Calculated properties

NaCuHf2Se5 (Cmcm) by DFT-HSE06 → formation energy from the elements -1.3 eV atom⁻¹
O6RuSbSr (P312, #149) by DFT-r2SCAN → formation energy from the elements -1.9 eV atom⁻¹
Mg2FeAl3S8 (Imm2) by DFT-r2SCAN → formation energy from the elements -1.2 eV atom⁻¹
Co2F12Na5 (R3, #146) by r²SCAN+U → formation energy from the elements -2.5 eV atom⁻¹
BBeBrO2 (P21, #4) by r²SCAN+rVV10 → formation energy from the elements -2.2 eV atom⁻¹
Fe5LiO8 (R3m, #160) by r²SCAN+U → formation energy from the elements -1.8 eV atom⁻¹
Pt3Tl2 (P63/mmc) by DFT-r2SCAN → formation energy from the elements -0.2 eV atom⁻¹
Cl2Pb (Fm-3m, #225) by DFT-r2SCAN → formation energy from the elements -1.4 eV atom⁻¹ [experiment: Cl2Pb (Cl2Pb structure, Pnma): formation enthalpy = -359.6 kJ/mol]
C3H3S2I (P21/m, #11) by r²SCAN+D4 → formation energy from the elements 0.0 eV atom⁻¹
ReTaW (P4mm, #99) by DFT-r2SCAN → formation energy from the elements -0.3 eV atom⁻¹
F6K2NaY double perovskite by DFT-PBE → formation energy from the elements -3.3 eV atom⁻¹
Ag3K5O4 (Fmm2, #42) by DFT-r2SCAN → formation energy from the elements -1.0 eV atom⁻¹
BrCl2I (P-1, #2) by r²SCAN+D4 → formation energy from the elements -0.2 eV atom⁻¹
Cs2Mn4SnTe3 (Amm2, #38) by DFT-r2SCAN → formation energy from the elements -0.7 eV atom⁻¹
BCa2ClN2 (C2/m, #12) by DFT-r2SCAN → formation energy from the elements -1.7 eV atom⁻¹
Ba4NI2Cl3 (C2) by r²SCAN+rVV10 → formation energy from the elements -2.2 eV atom⁻¹